Simulation summary

formula & space group & theory & result \\
\hline
cubic perovskite BaMoO$_3$ & Pm-3m & PET-MAD-S 1.6 (machine-learned potential) & incompressibility 166 GPa \\
ordered ZnSe$_{0.25}$Te$_{0.75}$ & Pmm2 & PET-OMAD-S+D3(BJ) (machine-learned potential) & lowest q = 0 optical phonon frequency ν$_{opt}$ (minus sign if imaginary) 45.76 cm⁻¹ \\